PtRhMoW (Pmmm, #47) by GGA-PBEsol -> shear sound speed (polycrystalline) 3.239 km s⁻¹, θD^el 438.4 K